- Ag2HgSnTeSe3 (space group P1): r2SCAN+rVV10 atomic volume 28.3 Å3/atom